We ran harmonic transition-state theory on RPBE//rev-vdW-DF2 on the reaction HI* → H* + I* on Ru(0001) precovered with 1.3 dmbd per nm² (1.59 nm² cell, dmbd: 2,3-dimethylbutadiene) (remark: any barrier to entering the layer is left out) and found that its log10 of the reactive uptake coefficient at 300 °C, excluding site blocking by the layer is -4.4.